Simulation summary

compound; space group; case; method; average volume per atom [Å3/atom]
monoclinic silver lead hafnium sulfide Ag2PbHfS4; C2/m, #12; -; PET-OMat-S (machine-learned potential); 23.3
BiMn2SbO6; R3; +1.5% biaxial strain in the (0001) plane; GGA-PBEsol; 12.3